First-principles data

r²SCAN+rVV10 gives CuPdVP2 in P21/m, #11 a cell volume per atom of 13 Å^3/atom.
r²SCAN predicts that Ti2ZrCu4O8(11-1) surface in P2/m, #10 has a surface energy γ of 0.6 J m⁻².
r²SCAN predicts that GaCo3 in P4/mmm, #123 has a G of 77 GPa and a Young's modulus of elasticity of 203 GPa.
r²SCAN+U gives FeTlCO4 in P4/nmm, #129 a computed band gap of 2.1 eV.
r²SCAN+DMFT at 600 K with a fixed double counting predicts that tetragonal FeSi2 (double counting: fixed, bands: r2scan, kelvin: 600) has a magnetic-ion share of the DMFT DOS at the gap edge where that share is smaller (0 if gapless or if a wide band sets the gap) of 0.00 %.
r²SCAN gives GeTcO4 in C2/m, #12 a G of 117 GPa and a Young's modulus of elasticity of 302 GPa.
r²SCAN predicts that MoSi(100) surface in P213, #198 has an E_vac − E_F of 4.2 eV.
r²SCAN+rVV10 gives InScBaTe4 in I-4, #82 a bulk modulus K of 22 GPa.
the RPA on the bulk modulus (on r²SCAN's orbitals) gives PbCs2O3 in Cmcm, #63 a B_0 (RPA) of 44 GPa.
HSE06 gives Na4Ga2S5 in P21/c an E_f of -1.1 eV atom⁻¹.
r²SCAN+rVV10 gives CuAcO2 in R-3m, #166 a bulk modulus K of 101 GPa.
r²SCAN+DMFT at 600 K with a fixed double counting predicts that GaCoMn2 in Imm2, #44 has a magnetic-ion share of the DMFT DOS at the gap edge where that share is smaller (0 if gapless or if a wide band sets the gap) of 0.00 % and a mean long-time local moment on manganese in dynamical mean-field theory of 2.96 Bohr magnetons.
r²SCAN gives SnZnSr in P63/mmc, #194 a volumetric mass density of 5.33 g cm⁻³, a formation energy with respect to competing phases of -47 meV atom⁻¹, a cohesive energy of 2.78 eV atom⁻¹ and a density of states at the Fermi energy of 0.13 per eV per atom.
r²SCAN+U predicts that Rh3CrO6 in P2/c, #13 has a volumetric mass density of 7.46 g cm⁻³ and a formation energy with respect to competing phases of 10 meV atom⁻¹.
r²SCAN+U predicts that HfNi2O4 in P21/c, #14 has an E_f of -2.3 eV atom⁻¹.
r²SCAN+DMFT at 600 K predicts that Ga3CrV5N3 in P3m1, #156 has a magnetic-ion share of the DMFT DOS at the gap edge where that share is smaller (0 if gapless or if a wide band sets the gap) of 0.00 %.